Calculated properties

PBEsol+DMFT gives PdCrO4 [I41md] a largest lasting moment of a d shell in the paramagnet of 1.937 μB and a largest instantaneous moment of a d shell of 2.364 μB.

PBEsol+DMFT gives a Pb_Ni center in gamma′-AlNi3 [Pm-3m] (doped with 4.17% lead) a largest lasting moment of a d shell in the paramagnet of 0.171 μB and a largest instantaneous moment of a d shell of 1.014 μB.

PBEsol+DMFT gives a V_C⁰ center in Cr2W2CN3 [P-6m2] (periodic cell with 32 atoms) a largest lasting moment of a d shell in the paramagnet of 0.392 μB and a largest instantaneous moment of a d shell of 2.016 μB.

PBEsol+DMFT gives a V_Cu⁰ center in CuRuSrO5 [C2/c] (periodic cell with 32 atoms) a largest lasting moment of a d shell in the paramagnet of 0.515 μB and a largest instantaneous moment of a d shell of 1.772 μB.

PBEsol+DMFT predicts that Ni4Mg3Ca3O12 [Cmmm] has a largest lasting moment of a d shell in the paramagnet of 1.046 μB and a largest instantaneous moment of a d shell of 1.440 μB.

PBEsol+DMFT gives a (100)-oriented surface of NiRhFeMo [I-4m2] (slab thickness = 3.6 Å) a largest lasting moment of a d shell in the paramagnet of 1.898 μB and a largest instantaneous moment of a d shell of 2.442 μB.

PBEsol+DMFT gives Fe2Pt [Pnma] a largest lasting moment of a d shell in the paramagnet of 2.214 μB and a largest instantaneous moment of a d shell of 2.607 μB.

PBEsol+DMFT gives Ti substituting for W in D019 WCo3 [P63/mmc] (1 in 6) a largest lasting moment of a d shell in the paramagnet of 0.231 μB and a largest instantaneous moment of a d shell of 1.613 μB.

PBEsol+DMFT gives a Sr_Au⁰ center in Au2Pd3Sr [P6/mmm] (periodic cell with 36 atoms) a largest lasting moment of a d shell in the paramagnet of 0.018 μB and a largest instantaneous moment of a d shell of 0.560 μB.

PBEsol+DMFT predicts that a Se_Cu⁰ center in Cu3Ba4O6Se [Im-3m] (periodic cell with 28 atoms) has a largest lasting moment of a d shell in the paramagnet of 0.337 μB and a largest instantaneous moment of a d shell of 0.878 μB.

PBEsol+DMFT gives a V_Mn⁰ center in ZnMn2O6 [P-31m] (periodic cell with 27 atoms) a largest lasting moment of a d shell in the paramagnet of 2.398 μB and a largest instantaneous moment of a d shell of 2.795 μB.

PBEsol+DMFT predicts that an Au_Nb center in layered NbLiO2 (sublattice concentration 1/8) has a largest lasting moment of a d shell in the paramagnet of 0.225 μB and a largest instantaneous moment of a d shell of 1.498 μB.